Calculated properties

[MS0] CaRhNi intermetallic (Imma): formation energy = -0.3 eV/atom
[HSE] CoNi4Al5 intermetallic (P4/mmm): formation energy = -0.7 eV/atom
[rSCAN] titanium vanadium tungsten nitride (TiVW2N4) (Pmm2) (remark: doubtful: it includes the strain energy of another functional's geometry): formation energy = -1.0 eV/atom
[GGA-PBEsol] As1 B2 Ga2 P1 Sb2 (C2): formation energy = 0.1 eV/atom
[HSE] S5 Se1 Te1 Zn7 (R3m) (remark: doubtful: it includes the strain energy of another functional's geometry): formation energy = -0.5 eV/atom
[DFT-LDA] CdCu (P-6m2): formation energy = 0.1 eV/atom
[DFT-LDA] ordered Ta0.5Nb0.5Cr2 (F-43m): formation energy = -0.1 eV/atom
[GGA-PBEsol] Ti3NbAl2 intermetallic (P-3m1): formation energy = -0.3 eV/atom
[GGA-PBEsol] ordered GaP0.5As0.25Sb0.25 (P3m1): formation energy = -0.2 eV/atom
[HSE] tantalum niobium nitride (TaNb5N6) (P-6m2) (remark: doubtful: it includes the strain energy of another functional's geometry): formation energy = -1.3 eV/atom
[RPA@r²SCAN] InB3N4 (P-4m2): formation energy = -0.5 eV/atom
[GGA-PBEsol] yttrium cobalt silicide (YCoSi) (P4/nmm): formation energy = -0.8 eV/atom